DFT results

crystal & space group & case & functional & remark & result \\
\hline
aqueous cleavage of the Ga-O bond of Ga(OH)2(H2O)-OSi(OH)3 (a cluster model of a silicate of Ga) by acid hydrolysis with H3O⁺ & - & hydrolysis in 1 M etchant with 3 extra explicit solvent waters & ωB97M-V/C-PCM//B3LYP-D4 & this method missed its lab check; the metal has fewer neighbors than in many solids, so may react far more easily than its film; the metal may hold too few waters; ωB97M-V's barriers on metals are below measured ones; forms with a further bridge, which can be much lower, were left out & ΔG‡(25 °C, largest rise from reactants or any earlier minimum) 21.7 kJ/mol; log10 of the Eyring rate constant per bond (s⁻¹) at 25 °C and 1 M etchant 9.0 \\
H interstitial in 1:3:2 (In:Ga:Zn) amorphous In-Ga-Zn oxide & - & mean over 5 sites with 1 Ga and 1 Zn nearby & HSE06 & a learned potential made the glass; not checked against measurements; in r2SCAN it would probably ionise first at some sites & minimum single-hop migration barrier of H among metal sites, q = -1 0.83 eV \\
amorphous InGaZnO4 of low density (5.24 g/cm³) & - & In atom (bonded to 6 O; 3.86 Å from the defect) at an O vacancy (charge +2; the missing O was bonded to 2 In, 1 Ga and 1 Zn; nearest metals Zn at 1.9 Å, Ga at 2.0 Å, In at 2.3 Å, In at 3.1 Å and In at 3.6 Å) & LAK on r²SCAN geometries & such values missed their lab check, which had only other elements; a learned potential made the glass; includes a lasting rearrangement of the glass & ¹¹⁵In C_Q -198 MHz \\
SiF$_3$CH$_3$* -> SiF$_2$CH$_3$* + F* on δ-Ni$_2$Si(100) with Ni termination, in the b < a < c setting & - & - & r²SCAN+rVV10//rev-vdW-DF2 & not checked against measurements & energy of reaction with all species adsorbed separately 0.12 eV \\
amorphous TiO$_2$ film surface with an areal OH density of 4.1/nm² & - & reaction [C2H3O2]* + MoO2Cl2 → Cl* + [C2H3O2]MoO2Cl* at a full inhibitor layer of acetic acid (bound by AcOH + OH* → C2H3O2* + H2O; 4.1 per nm²), less one molecule per cell,, A = 1.46 nm² per cell & rev-vdW-DF2//r²SCAN+rVV10 & not checked against measurements; one patch of a glass that a learned potential made & adsorbed-product state energy with respect to the isolated reactants -0.45 eV \\
SiH$_2$(GeH$_3$)–GeH$_3$ + H2O (aqueous Si–Ge cleavage assisted by HF, SiGe cluster model) & - & 3 extra explicit H2O, [etchant] = 1 M, direct route, no adduct & ωB97M-V/SMD//B3LYP-D4 & this method missed its lab check & electronic complexation energy (reactant complex minus separated reactants) -26.2 kJ/mol; electronic energy of the first transition state relative to the separated reactants (Si-O forms, Si-Ge breaks and H transfer) 74.0 kJ/mol; ΔE$_{elec}$(separated reactants → IM, bond cleaved, new group on the centre) 67.7 kJ/mol; ΔE$_{elec}$ of transition state TS2 (4-fold H transfer) vs. separated reactants 78.1 kJ/mol; electronic energy of the post-reaction complex with respect to the separated reactants -71.3 kJ/mol \\
a-Si$_3$N$_4$ slab terminated by NH$_2$ (4.3 nm⁻²) and NH (4.3 nm⁻²) & - & reaction N-H* + Hf(NMe2)4 → N-Hf(NMe2)3* + HNMe2 (Hf(NMe2)4 = tetrakis(dimethylamido)hafnium) at a full inhibitor layer of 2,2,6,6-tetramethyl-3,5-heptanedione (enol) (bound by Hthd + NH2* → C11H19O2* + NH3; 1.7 per nm²), supercell area 1.16 nm², p$_{gas}$ = 10 Pa & transition-state theory on optB88-vdW//r²SCAN+rVV10 & not checked against measurements; from a constrained structure, not a true saddle; its edge-sharing tetrahedra may be unusually reactive; one patch of a glass that a learned potential made; the slab has a lower form; with estimated vibrations & Arrhenius activation energy at 250 °C, relative to the adsorbed state 6.32 eV; log10 of the surface reaction rate constant relative to the adsorbed state, k in s⁻¹, T = 250 °C -52.3; log10 of the reaction probability per surface collision at 250 °C -63.6 \\
alpha-Al$_2$O$_3$ & - & Al-site Sn, charge state +1, free-carrier scattering neglected, directionally averaged & HSE06 (partly with r²SCAN force constants) + T-matrix and Boltzmann transport & the same calculation in r2SCAN missed its lab check on dopants that give free carriers; the defect's scattering is probably a little low & number density of defects degrading the 300 K lattice thermal conductivity by 10% 2.6e+19 cm⁻³; number density of defects degrading the 300 K lattice thermal conductivity by 50% 4.7e+20 cm⁻³ \\
aqueous equilibrium [Cu(H2O)4]⁺ + S2O3²⁻ ⇌ [Cu(S2O3)(H2O)3]⁻ + H2O & - & ligand, in any protonation state: thiosulfate & PBE0-D3(BJ)/SMD//B3LYP-D4 with no outer waters & the same calculation in ωB97M-V/SMD missed its lab check; the method's mean absolute error on like measurements is 8.8 log units & log K for binding at 25 °C 16.4 \\
beta-Ga2O3 & C2/m & C on O's site next to C on O's site, charge -2, on the O site with 3 Ga at 1.84 to 1.94 Å, atom: Ga with 1 C at 1.96 Å and 5 O at 1.99 to 2.28 Å, 2.0 Å from the defect & PBEsol ΔSCF on r²SCAN geometries & such values missed their lab check, which had only other elements & gallium 2p core-electron binding energy minus its value at the same site in the defect-free lattice -1.21 eV; Ga 2p core-level shift with respect to the site-averaged pristine bulk value -1.28 eV \\
the reaction Ti(N(CH3)2)2(NH)* → Ti(N(CH3)2)2* + NH* on N/Ti-terminated TiN(100) & - & - & optB88-vdW//rev-vdW-DF2 & the same calculation in rev-vdW-DF2 missed its lab check & intrinsic activation energy of the surface step, from the adsorbed reactant 2.54 eV \\
splitting of CH$_2$OH* into CH$_2$* and OH* on the NbSi$_2$(10$\bar{1}$2) surface with silicon as the outermost layer & - & - & RPBE//rev-vdW-DF2 & - & intrinsic activation energy of the surface step, from the adsorbed reactant 0.68 eV \\
interstitial H near the interface of SiO2 on Si(001) (model 2) & - & 1.9 Å into the Si from interface 2, bonded to 2 Si at charge +1, bonded to 1 Si at charge -1 & HSE06 & one site in one model; this method missed its lab check & isotropic 29Si hyperfine parameter at the most spin-polarized atom in charge state 0 -223.7 MHz \\
free pair of neutral scandium and yttrium atoms & - & sign convention: + for a positive Y end, state: lowest found & scalar-relativistic r²SCAN & - & dipole moment with the atoms 0.25 Å apart 2.48 D; dipole moment with the atoms 0.3 Å apart 1.51 D; dipole moment with the atoms 0.35 Å apart 3.31 D; dipole moment with the atoms 0.4 Å apart 2.17 D; dipole moment with the atoms 0.45 Å apart 1.88 D; dipole moment with the atoms 0.5 Å apart 1.70 D \\
gaseous Ag(hfac)(thf) & - & hfac: hexafluoroacetylacetonato, thf: tetrahydrofuran & PBE0-D3(BJ) & - & dipole moment 7.26 D; HOMO energy, E$_{HOMO}$ -6.97 eV; calculated HOMO/LUMO gap, ΔE$_H$-L 5.09 eV; ZPE correction to the electronic energy 486.5 kJ/mol; standard molar entropy at 298 K 623 J/(mol K); harmonic frequency of the strongest IR band 1185 cm⁻¹ \\
the aqueous reaction HF + Si(OH)3(OSiF3) → SiF4 + Si(OH)4 & - & undissociated molecules at 1 mol/L in pure water, no explicit solvent & ωB97M-V/C-PCM//B3LYP-D4 & checked against only a few measurements & ΔG at 25 °C -8.7 kJ/mol \\
wurtzite Al$_{0.67}$Sc$_{0.33}$N carrying Si on the cation sublattice at 2.08% site occupancy and C on the anion sublattice at 2.08% site occupancy & - & fully relaxed Al$_{31}$Sc$_{16}$SiCN$_{47}$ supercell, one special quasi-random structure & HSE06 & - & static dielectric constant perpendicular to c at fixed strain 9.33; low-frequency dielectric constant for E ∥ c, clamped cell 13.23 \\
free-standing (101) slab of tetragonal (P42/nmc) HfO$_2$ with 6 cation layers & - & indices referred to a 3.6 × 3.6 × 5.2 Å cell, clean surfaces, 2 Dy substituting for Hf and 1 O vacancy per 45 Å² surface cell, dopants in the top cation layer & PBEsol on r²SCAN+rVV10 geometries & the same calculation in r2SCAN+rVV10 missed its lab check; the doped film is only metastable; the doped film is only metastable with the dopants in the middle & segregation energy from the film's middle (negative if favorable) -0.563 eV per Dy \\
H_i near the SiO$_2$/Si$_{0.75}$Ge$_{0.25}$(001) interface, Si$_{0.75}$Ge$_{0.25}$ coherently strained to Si & - & site 6.8 Å into the Si$_{0.75}$Ge$_{0.25}$ layer from interface 2, +1 charge state bonded to 1 Ge + 1 Si, -1 charge state bonded to 1 Si & HISS & one site in one model; its depth differs with its charge; the same calculation in HSE06 missed its lab check & effective correlation energy U for defect charge q = 0 -0.36 eV \\
methylated amorphous SiO$_2$ with 2.8 × 10¹⁴ Si-CH$_3$/cm² and 1.4 × 10¹⁴ OH/cm² (SiOCH model) & - & reaction [C8H17O3P]H* + RuO4 → [C8H17O3P]ORuO2(OH)* at a full inhibitor layer of octylphosphonic acid (bound by OctPO3H2 + OH* → PC8H18O3* + H2O; 0.7 per nm²), A = 1.45 nm² per cell & rev-vdW-DF2//r²SCAN+rVV10 & not checked against measurements; one patch of a glass that a learned potential made; the slab may have a lower form & ΔE$_{TS}$ (vs. separated reactants) 0.57 eV; activation barrier relative to the adsorbed state 0.87 eV; adsorbed-product state energy with respect to the isolated reactants -1.27 eV \\
GaN & - & defect pair of Ga-site Cd and a N vacancy defect, total spin moment of 1 μB in the +1 charge state and 0 μB in the 0 charge state & HSE06 & one charge is never the lowest (negative U); such barriers missed their lab check, and real ones can be far lower & electron capture barrier E$_b$ (classical, CCD, initial charge state q = +1) 0.85 eV; E$_b$ (Marcus), electron capture, q = +1 1.10 eV; classical hole-capture energy barrier from the crossing of the configuration-coordinate curves, initial charge 0 0.00 eV; hole capture barrier from Marcus theory (initial charge state 0) 0.01 eV \\
SiClI adsorbed on the silicon-terminated (021) face of the C49 polymorph of TiSi$_2$ (a axis shortest, b axis longest) & - & - & r²SCAN+rVV10//rev-vdW-DF2 & the same calculation in rev-vdW-DF2 missed its lab check & ΔE$_{form}$ (ref. HCl(g), SiH$_4$(g), HI(g), H$_2$(g)) -2.48 eV \\
HCHO adsorption on Si(100)-2×1 with a single Cl on each atom of every dimer & - & associative (non-dissociative) adsorption at 0.85 nm⁻² & r²SCAN+rVV10 & not checked against measurements; at best metastable, as a reacted form is lower in r2SCAN+rVV10 & adsorption energy E$_{ads}$ (negative = exothermic) -0.17 eV \\
bare monoclinic HfO2(001) & - & etch step *HfBr2 + HBr(g) → *HfBr2-Br + H (on 1 O) (HBr splitting its H-Br bond; once the site has reacted with 2 HBr), 1.06 nm² cell & HSE06-D3(BJ)//r²SCAN+rVV10 & not checked against measurements; the surface is metastable, as it has a lower form & E$_a$ from the adsorbed state 0.04 eV; apparent activation barrier relative to the separated reactants -0.35 eV; overall energy barrier (largest energy rise from any state to any later state) 0.04 eV \\